First-principles data

Formula; Space group; Case; Functional; Remark; Direction-averaged ordinary low-field Hall coefficient RH at 295 K (negative for electrons) [×10⁻¹⁰ m³/C]
Ga9Ni13; C2/m; r2SCAN structure, axes b < c < a; PBEsol + Boltzmann transport with a constant mean free path; the same calculation in r2SCAN missed its lab check; -0.237